| Crystal | Space group | System | experiment | Method | Result |
|---|---|---|---|---|---|
| Ba2Mg(BO3)2 | R-3m | - | - | r2SCAN meta-GGA | compression modulus 99 GPa |
| Al<sub>8</sub>W<sub>3</sub> | C2/m, monoclinic | - | - | r2SCAN meta-GGA | heat of formation -0.20 eV/atom |
| Li3Al | Fm-3m | - | - | r2SCAN meta-GGA | calculated density 1.17 g/cm3; ΔE vs. competing phases 54 meV atom⁻¹; cohesive energy E<sub>c</sub> 2.15 eV/atom; N(E<sub>F</sub>) 0.39 per eV per atom |
| AuRaSi | P-6m2, hexagonal | - | - | r2SCAN meta-GGA | net magnetization 0.00 Bohr magnetons per atom |
| N<sub>3</sub>Sc<sub>4</sub>Sn | P3m1, trigonal | - | - | DFT (PBEsol) | smallest principal value of the phonon-limited resistivity tensor at 300 K 11.14 uOhm cm; resistivity anisotropy ρ<sub>max</sub>/ρ<sub>min</sub> 6.53; electrical resistivity of a square nanowire 8 nm wide at 300 K 25.0 uOhm cm |
| RbBiCl2F2 | Cmcm | - | - | r²SCAN+rVV10 | calculated density 4.92 g/cm3; cohesive energy E<sub>c</sub> 3.53 eV/atom |
| Cr3Si-type triniobium aluminide | - | - | density 7.2 g/cm³ | r2SCAN meta-GGA | calculated density 7.29 g/cm3; ΔE vs. competing phases 37 meV atom⁻¹; cohesive energy E<sub>c</sub> 5.95 eV/atom; N(E<sub>F</sub>) 1.65 per eV per atom |
| B<sub>3</sub>HgLiO<sub>6</sub> | P2<sub>1</sub>/c, monoclinic | - | - | HSE06 hybrid DFT | computed smallest valence-to-conduction band separation at the same k-point 5.35 eV; computed fundamental gap including spin–orbit effects 5.29 eV; calculated density 4.33 g/cm3; ΔE vs. competing phases 37 meV atom⁻¹ |
| SbF3 | Ama2 | - | density 4.38 g/cm³, cohesive energy 3.66 eV per atom (heats of formation) | r2SCAN meta-GGA | calculated density 4.52 g/cm3; ΔE vs. competing phases -81 meV atom⁻¹; cohesive energy E<sub>c</sub> 3.78 eV/atom |
| BaW2P2 | Amm2 | - | - | r2SCAN meta-GGA | √⟨v_F²⟩ 2.97 10⁵ m/s |
| Cl<sub>2</sub>PZr<sub>2</sub> | P6<sub>3</sub>/mmc, hexagonal | - | - | r²SCAN+rVV10 | computed energy gap 0.00 eV |
| CsCaI3 | I4/mcm | - | - | r²SCAN+rVV10 | conduction-band density of states effective mass 1.90 m₀; effective electron mass m<sub>n</sub>* in the direction of lowest mass 0.60 m₀; effective electron mass m<sub>n</sub>* in the direction of largest mass 1.07 m₀; interband spacing to the next-higher band at the electron band edge 0.00 eV; hole DOS mass 5.77 m₀; lowest hole effective mass in any crystal direction 1.05 m₀ |
| Na3VO4 | P-421c | - | - | r²SCAN, of the electrons alone, at long wavelengths | index of refraction (n) 1.650; birefringence δ 0.013 |
| Cs2NbAsO2 | Cmc21 | temperature: 300 | - | Boltzmann equation in PET-MAD, on a structure that the potential relaxed and DFT didn't | direction-averaged lattice thermal conductivity at 300 K from the phonon BTE with a machine-learning interatomic potential 0.44 W m⁻¹ K⁻¹; κ<sub>ph</sub> at 300 K along the most thermally conductive direction, from the BTE using a machine learning potential (MLP) 0.54 W m⁻¹ K⁻¹; κ<sub>L</sub> along the lowest-κ direction at 300 K (MLIP, BTE) 0.37 W m⁻¹ K⁻¹; κ<sub>L</sub> anisotropy (max/min) at 300 K from the phonon BTE with an ML potential 1.46; MLIP-BTE average κ<sub>lat</sub> at 300 K with no isotope scattering 0.45 W m⁻¹ K⁻¹; mean frequency-normalised phonon linewidth at 300 K from MLIP-based Boltzmann transport 7.6 % |
| TaTe<sub>4</sub>W | Pm, monoclinic | - | - | vdW-DF-cx | calculated density 9.61 g/cm3; N(E<sub>F</sub>) 0.47 per eV per atom |
| YMgPd2 | Fm-3m | wavelength: 633, thickness: 10 | - | DFT (PBEsol) | chroma √(a*² + b*²) 21; solar absorption efficiency of a flat surface 31 %; T<sub>vis</sub> (10 nm film) 52 %; photon-energy span of the hyperbolic band 0.00 eV |